Computed values

Task: estimate the r²SCAN result for CaIn2Sn (P4/mmm, no. 123) (same cell size and shape as CaSnPb2).
Answer: mean distance to the nearest neighbour 3.437 Å and mean distance from the In site to its 12 nearest neighbours 3.441 Å